First-principles data

DFT (r2SCAN) run on Ba2La2MgTi3O12 [P1] finished: computed band gap = 2.7 eV